Calculated properties

PBEsol on HSE06 geometries run on α-quartz SiO2 (P3221), Sc on Si's site, charge +1, spin 1, about C1 symmetry (remark: a lower, rearranged state exists) finished: N↑ − N↓ summed over all O atoms = 2.02 electrons, N↑ − N↓ summed over all Sc atoms = -0.01 electrons, N↑ − N↓ summed over all Si atoms = 0.00 electrons